According to DFT-LDA, ScAl3N4 in P-43m (remark: doubtful: it includes the strain energy of another functional's geometry) has a mixing energy relative to AlN and ScN in the F-43m structure of 81.77 meV atom⁻¹.